Calculated properties

* MgRh3In2 (P4/mmm), (110) surface, 6.7 Å film: PET-MAD-S 1.6 (machine-learned potential) surface energy γ 1.53 J m⁻²
* NbZnGa(100) (P4/nmm), slab thickness = 7.3 Å: optB88-vdW (remark: doubtful: it includes the strain energy of another functional's geometry) surface energy γ 2.04 J m⁻²
* NaO2Br(010) (P2_1/c), slab thickness = 5.7 Å: r2SCAN+SOC (remark: doubtful: it includes the strain energy of another functional's geometry) surface energy γ 0.17 J m⁻²
* SrAuAg (Pnma), (110) surface, 4.0 Å film: r2SCAN+SOC (remark: doubtful: it includes the strain energy of another functional's geometry) surface energy γ 0.82 J m⁻²
* ScZr2Zn5(100) (I4/mmm), slab thickness = 4.4 Å: DFT-HSE06 (remark: doubtful: it includes the strain energy of another functional's geometry) surface energy γ 1.50 J m⁻²
* Ta4Co5(100) (I4/mmm), slab thickness = 16.0 Å: DFT-HSE06 (remark: doubtful: it includes the strain energy of another functional's geometry) surface energy γ 3.20 J m⁻²
* CoNiGe(100) (Pmc2_1), slab thickness = 9.4 Å: DFT-HSE06 (remark: doubtful: it includes the strain energy of another functional's geometry) surface energy γ -0.07 J m⁻²
* Ruddlesden-Popper Sr2TiO4(100), slab thickness = 3.9 Å: rigid-ion Morse (force field) surface energy γ 1.02 J m⁻²
* YNbN2(010) (Pnma), slab thickness = 4.9 Å: DFT-PBEsol surface energy γ 2.29 J m⁻²
* Sr3Pt4Ge2 (C2/m), (110) surface, 7.9 Å film: DFT-r2SCAN surface energy γ 0.94 J m⁻²
* BaPt3As (Cmcm), (110) surface, 10.9 Å film: DFT-HSE06 (remark: doubtful: it includes the strain energy of another functional's geometry) surface energy γ 0.64 J m⁻²
* SrPdIn (P-62m), (10-10) surface, 19.6 Å film: DFT (LDA) (remark: doubtful: it includes the strain energy of another functional's geometry) surface energy γ 0.91 J m⁻²
* ScAlTa2O8(100) (Cmmm), slab thickness = 9.7 Å: DFT-r2SCAN surface energy γ 2.51 J m⁻²
* Al(0001) (R-3m), slab thickness = 14.0 Å: DFT-PBEsol surface energy γ 0.85 J m⁻² [observed: Al (Fm-3m): mean surface energy 0.98 J/m²]
* RuNiSi(100) (Pnma), slab thickness = 8.2 Å: HSE12s (remark: doubtful: it includes the strain energy of another functional's geometry) surface energy γ 2.77 J m⁻²
* Mg4IrRhGe2(11-20) (P-6m2), slab thickness = 10.7 Å: r2SCAN+SOC (remark: doubtful: it includes the strain energy of another functional's geometry) surface energy γ 1.29 J m⁻²
* BiGaSe3 (P21/m), (010) surface, 15.6 Å film: DFT-PBEsol (remark: doubtful: the cells may differ in a second way, such as a distortion that only some of them made, so their differences needn't come from the stated change) surface energy γ 0.19 J m⁻²
* KLaS2 (R-3m), (11-20) surface, 8.5 Å film: r2SCAN+D3(BJ)-ATM surface energy γ 0.81 J m⁻²
* Cs3RbNa2As2(11-20) (P3m1), slab thickness = 13.5 Å: MS-B86bl (remark: doubtful: it includes the strain energy of another functional's geometry) surface energy γ 0.20 J m⁻²
* CoGe(100) (Pnma), slab thickness = 5.4 Å: DFT-PBEsol surface energy γ 2.47 J m⁻²
* HfTiNi2(100) (P2_1/m), slab thickness = 9.5 Å: DFT-r2SCAN surface energy γ 1.82 J m⁻²
* RuCo4Ni3(110) (Pmm2), slab thickness = 10.1 Å: PET-OMat-S (machine-learned potential) surface energy γ 2.05 J m⁻²
* Sc5ZrIn4(110) (P4/mmm), slab thickness = 9.3 Å: DFT (LDA) (remark: doubtful: it includes the strain energy of another functional's geometry) surface energy γ 1.37 J m⁻²
* CoPd4Al5(101) (P4/mmm), slab thickness = 11.6 Å: optPBE-vdW (remark: doubtful: it includes the strain energy of another functional's geometry) surface energy γ 1.78 J m⁻²
* Y6In2N(111) (Fm-3m), slab thickness = 5.5 Å: DFT-r2SCAN surface energy γ 1.06 J m⁻²
* Co2NiCu3 (P3m1), (11-20) surface, 7.4 Å film: DFT-r2SCAN surface energy γ 2.15 J m⁻²
* TaRh2(001) (I4_1/amd), slab thickness = 17.9 Å: DFT-HSE06 (remark: doubtful: it includes the strain energy of another functional's geometry) surface energy γ 2.82 J m⁻²
* WPt2(001) (Cmcm), slab thickness = 6.8 Å: PET-OMat-S (machine-learned potential) surface energy γ 1.92 J m⁻²
* RhPt4(10-11) (R-3m), slab thickness = 7.1 Å: DFT-HSE06 (remark: doubtful: it includes the strain energy of another functional's geometry) surface energy γ 1.98 J m⁻²
* NbRuP(001) (Pnma), slab thickness = 3.6 Å: DFT (LDA) (remark: doubtful: it includes the strain energy of another functional's geometry) surface energy γ 2.91 J m⁻²
* Ca4Zn3In(100) (I4/mmm), slab thickness = 7.8 Å: r2SCAN+D3(BJ)-ATM surface energy γ 0.88 J m⁻²
* Ni5Al3(100) (Pbam), slab thickness = 12.4 Å: DFT-PBEsol surface energy γ 2.43 J m⁻²